Computed values

r²SCAN+D3(BJ)-ATM gives a (10-11)-oriented Cu7In6 surface (No. 166) (4.4 Å film) a work function of 4.3 eV.
optPBE-vdW gives La2Pd2SiAs (No. 187) (remark: doubtful: it includes the strain energy of another functional's geometry) a formation energy of -1.1 eV/atom.
hybrid DFT (HSE06) gives double perovskite MgLa2ZrO6 a calculated widest gap near the Fermi level of 5.976 eV and a calculated gap between filled and empty levels of 5.976 eV.
DFT (PBEsol) gives a (1 0 0)-oriented V5Mo7 surface (No. 12) (12.9 Å film) a calculated band gap of 0.0 eV.